Calculations on an O atom (neighbours In at 2.18 Å (which has 5 O), In at 2.23 Å (4 O), In at 2.23 Å (5 O), In at 2.25 Å (6 O); 2.77 Å from the defect) at an O vacancy holding one H (charge 0; as H on metal; the missing O was bonded to 2 In and 1 Zn; nearest metals In at 1.9 Å, In at 2.1 Å, Zn at 2.1 Å, Ga at 3.3 Å and Zn at 3.4 Å) in amorphous InGaZnO4 cooled from the melt at 3 K/ps with HSE06 on r2SCAN geometries (remark: not checked against measurements; a learned potential made the glass; it may ionize in a larger cell; this form is never the stable one in HSE06) yield a ¹⁷O Fermi contact term of -157 MHz, a principal value of A(¹⁷O) with the smallest magnitude of -142 MHz, an intermediate-magnitude principal value of the ¹⁷O hyperfine tensor of -144 MHz and a largest-magnitude principal component of the oxygen-17 hyperfine interaction of -187 MHz.
Calculations on one Ar atom in a-GeSe (at one cell's bottleneck, in a ring of 7 Ge and 6 Se atoms, centred 2.15 Å from the nearest atom of the undisturbed glass, closest contact Ar to Ge 2.80 Å) with r2SCAN+rVV10 (remark: not checked against measurements; a learned potential made the glass; bonds of the glass change) yield a permeation energy barrier ΔE_perm (top of the easiest pathway through the glass, with the free gas as zero) of 2.48 eV, a diffusion activation energy E_D (maximum along the most favourable pathway through the glass, measured from the most stable site) of 2.05 eV and a ΔZPE (permeation barrier) of 0.02 eV.